Calculated properties

Measurements on unstrained AgCl (Fm-3m) find a band gap of 3.2 eV (298 K). rocksalt silver chloride (-1.5% biaxial strain in the (110) plane) was studied in GGA-PBE, where its calculated band gap equals 0.9 eV.
TiSn3S2Se6 [P3m1, No. 156] (at 4.5 GPa) was studied in PBE+D3(BJ), where its change in volume equals -9.220 %.
Within GGA-PBEsol, HfSi5N8 [Pm, No. 6] is found to have a volume of 11 Å³/atom.
Within PBE+U, Ba5Ta2V2O15 [P-3m1, No. 164] is found to have a largest spin moment on one atom of 0.000 μB.